DFT results

crystal  case  method  remark  zero-point correction to the energy of the molecule beside the bond before it reacts (relative to the free gas and the empty glass) [eV]  zero-point correction to the reaction energy (from the free gas and the empty glass) [eV]
amorphous organosilicate dielectric (SiCOH) containing one -CH3 group per silicon atom (simulated as Si22C22O33H66)  reaction Si-O + H2S → Si-SH + H-O of one molecule with one Si-O bond, local geometry of one 1.65 Å bond selected for low product-state energy: target Si linked to 3 O and 1 C, outgoing O to 2 Si with a bridging angle of 128°  r²SCAN+rVV10  the glass is a bond-switching model  0.07  0.13